{"formula": "Ga2Al2GeO8", "sg": "C2/m", "xc": "r²SCAN", "field gradient Vzz (Ga) [×10²¹ V/m²]": 3.82, "field gradient's asymmetry (Ga)": 0.91, "quadrupole coupling size (Ga) [MHz]": 15.8, "highest NQR line (Ga) [MHz]": 8.92, "field gradient Vzz (Al) [×10²¹ V/m²]": 0.90, "field gradient's asymmetry (Al)": 0.90}
{"formula": "K2ZrTe3O12", "sg": "R-3m", "xc": "r²SCAN", "field gradient Vzz (K) [×10²¹ V/m²]": -0.23, "field gradient's asymmetry (K)": 0.00, "quadrupole coupling size (K) [MHz]": 0.328, "highest NQR line (K) [MHz]": 0.164, "field gradient Vzz (Zr) [×10²¹ V/m²]": -4.10, "field gradient's asymmetry (Zr)": 0.00}
{"formula": "CsYHgF6", "sg": "Imma", "xc": "r²SCAN", "field gradient Vzz (Cs) [×10²¹ V/m²]": -2.02, "field gradient's asymmetry (Cs)": 0.25, "quadrupole coupling size (Cs) [MHz]": 0.168, "highest NQR line (Cs) [MHz]": 0.036, "field gradient Vzz (Y) [×10²¹ V/m²]": -4.38, "field gradient's asymmetry (Y)": 0.62}
{"formula": "C14H14B2N2O12Pt", "sg": "P-1", "xc": "r2SCAN+rVV10", "field gradient Vzz (N) [×10²¹ V/m²]": 1.87, "field gradient's asymmetry (N)": 0.81, "quadrupole coupling size (N) [MHz]": 0.926, "highest NQR line (N) [MHz]": 0.882, "field gradient Vzz (B) [×10²¹ V/m²]": 2.97, "field gradient's asymmetry (B)": 0.27}